DFT results

LiZn2InSe4 (Pmn21)
functional: r2SCAN
net magnetization: 0.00 μ_B/atom

monoclinic U₄Si₃ (C2/m)
functional: r2SCAN
net magnetization: 0.00 μ_B/atom

tetragonal PbBiO₂F (P4/nmm)
functional: optB86b-vdW
net magnetization: 0.00 μ_B/atom

tetragonal Li₆Cd₃As₄ (P4̄2m)
functional: r2SCAN
net magnetization: 0.00 μ_B/atom

Sr6Lu17AgO32 (Pm)
functional: HSE06
net magnetization: 0.00 μ_B/atom

Cs2LiAgCl4 (I-42d)
functional: r2SCAN
net magnetization: 0.00 μ_B/atom

tetragonal Ca₂EuCoO₅ (P4mm)
functional: r2SCAN
net magnetization: 0.67 μ_B/atom

NaPbF3 (Cmcm)
functional: r2SCAN
net magnetization: 0.00 μ_B/atom

cubic BPS₄ (P4̄3n)
functional: r²SCANh
net magnetization: 0.00 μ_B/atom

tetragonal PtCu₃Zn₄ (I4/mmm)
functional: r2SCAN
net magnetization: 0.00 μ_B/atom

monoclinic LaBeCl₅ (C2/c)
functional: r²SCAN+rVV10
net magnetization: 0.00 μ_B/atom

hexagonal ZrPtP (P6̄m2)
functional: r2SCAN
net magnetization: 0.00 μ_B/atom

HgSO4 (Pmn21)
functional: r2SCAN
net magnetization: 0.00 μ_B/atom

orthorhombic BaCdH₄ (Cmc2₁)
functional: r2SCAN
net magnetization: 0.00 μ_B/atom

cubic NbTc₂Ga (Fm3̄m)
functional: r2SCAN
remark: the magnetic order is undecided
net magnetization: 0.21 μ_B/atom

orthorhombic TcSb₂ (Pnnm)
functional: r²SCAN+rVV10
net magnetization: 0.32 μ_B/atom

Co3Cr2F15 (Pnma)
functional: r²SCAN+U
net magnetization: 0.00 μ_B/atom

monoclinic ReP₂O₇ (P2₁)
functional: r2SCAN
net magnetization: 0.00 μ_B/atom

monoclinic KYCl₄ (P2/c)
functional: r²SCAN0
net magnetization: 0.00 μ_B/atom

elpasolite Cs2NaTlF6 (Fm-3m)
functional: PBE
net magnetization: 0.00 μ_B/atom

Se (Im-3m)
functional: PBE
net magnetization: 0.00 μ_B/atom

trigonal SrMgSbH (P3m1)
functional: HSE06
net magnetization: 0.00 μ_B/atom

SbBrF2 (I-4)
functional: r²SCAN+D4
net magnetization: 0.00 μ_B/atom

monoclinic Li₂AgF₄ (C2/c)
functional: r2SCAN
net magnetization: 0.00 μ_B/atom